With PBEsol on HSE06 geometries, we obtain for interstitial H (charge +1; 1.1 Å into the amorphous SiO2 from the interface at the Si face (0001) of 4H-SiC; nearest its centre are H at 0.0 Å, C at 1.1 Å and H at 1.8 Å) in a stack of SiO2 on the polar faces of 4H-SiC (remark: atoms' shifts narrowly missed their lab check; one small model of the interface) a defect-induced initial-state O 1s binding-energy shift for one atom 3.1 Å from the defect center (lower-valued of 2 site types at that distance) of 0.35 eV, a defect-induced chemical shift of the oxygen 1s binding energy (initial state, one atom, higher-valued of 2 environments at 3.1 Å from the defect centre) of 0.48 eV, an initial-state O 1s binding energy shift due to the defect, for a single atom 3.4 Å from the defect centre of 0.25 eV, a defect-induced initial-state O 1s binding-energy shift for one atom 3.5 Å from the defect center (lower-valued of 2 site types at that distance) of 0.25 eV, a defect-induced chemical shift of the oxygen 1s binding energy (initial state, one atom, higher-valued of 2 environments at 3.5 Å from the defect centre) of 0.44 eV and a defect-induced initial-state Si 2p binding-energy shift for one atom 3.5 Å from the defect center (lower-valued of 2 site types at that distance) of 0.25 eV.
Calculations on a Si dangling bond (backed by three Si, a centre of the Pb family) (charge -1; 0.8 Å into the Si from the interface; nearest its centre are Si at 0.0 Å, Si at 2.3 Å and Si at 2.4 Å) in a stack of SiO2 on Si(001) with PBEsol on HSE06 geometries (remark: atoms' shifts narrowly missed their lab check; one small model of the interface) yield an initial-state O 1s binding energy shift due to the defect, for a single atom 4.1 Å from the defect centre of -0.32 eV and an initial-state Si 2p binding energy shift due to the defect, for a single atom 4.1 Å from the defect centre of -0.41 eV.
Calculations on an O vacancy (charge +2; 1.1 Å into the amorphous HfO2 from the interface; nearest its centre are O at 1.6 Å, Hf at 2.0 Å and O at 2.0 Å) in a stack of non-crystalline HfO$_{2}$ layer over a non-crystalline InGa$_{3}$Zn$_{2}$O$_{8}$ underlayer with PBEsol on HSE06 geometries (remark: atoms' shifts narrowly missed their lab check; one small model of the interface; includes a wider rearrangement of the stack) yield an initial-state O 1s binding energy shift due to the defect, for a single atom 3.0 Å from the defect centre of 0.32 eV, a defect-induced initial-state Hf 4f binding-energy shift for one atom 3.0 Å from the defect center (lower-valued of 2 site types at that distance) of 0.07 eV, a defect-induced chemical shift of the hafnium 4f binding energy (initial state, one atom, higher-valued of 2 environments at 3.0 Å from the defect centre) of 0.49 eV, an initial-state Ga 2p binding energy shift due to the defect, for a single atom 3.3 Å from the defect centre of 0.39 eV, an initial-state O 1s binding energy shift due to the defect, for a single atom 3.3 Å from the defect centre of -0.14 eV and an initial-state O 1s binding energy shift due to the defect, for a single atom 3.4 Å from the defect centre of 0.13 eV.
Calculations on an O vacancy (charge 0; 1.6 Å into the amorphous HfO2 from the SiO2/HfO2 interface nearest the channel's upper face; nearest its centre are O at 1.4 Å, O at 1.6 Å and Hf at 2.0 Å) in a stack of HfO2/SiO2 on Si(001) with PBEsol on HSE06 geometries (remark: atoms' shifts narrowly missed their lab check; one small model of the interface; atoms move off their sites; the defect has rebonded away from its first site) yield an initial-state O 1s binding energy shift due to the defect, for a single atom 2.7 Å from the defect centre of 0.18 eV, an initial-state O 1s binding energy shift due to the defect, for a single atom 2.9 Å from the defect centre of 0.06 eV, an initial-state O 1s binding energy shift due to the defect, for a single atom 3.0 Å from the defect centre of -0.13 eV, an initial-state Si 2p binding energy shift due to the defect, for a single atom 3.0 Å from the defect centre of 0.09 eV, a defect-induced initial-state O 1s binding-energy shift for one atom 3.1 Å from the defect center (lower-valued of 2 site types at that distance) of -0.08 eV and a defect-induced chemical shift of the oxygen 1s binding energy (initial state, one atom, higher-valued of 2 environments at 3.1 Å from the defect centre) of 0.22 eV.